Simulation summary

At the binary-encounter-Bethe (BEB) theory on Hartree-Fock orbitals with an ωB97M-V threshold level, gaseous SnH2(NHMe2) (name: (dimethylamine)dihydridotin) (remark: not checked against measurements) shows an electron-impact ionization rate constant (Maxwellian EEDF, T<sub>e</sub> = 2 eV) of 1.2e-15 m³/s, an electron-impact ionization rate constant (Maxwellian EEDF, T<sub>e</sub> = 3 eV) of 6.4e-15 m³/s, an electron-impact ionization rate constant (Maxwellian EEDF, T<sub>e</sub> = 5 eV) of 2.9e-14 m³/s and an electron-impact ionization rate constant (Maxwellian EEDF, T<sub>e</sub> = 10 eV) of 1.2e-13 m³/s.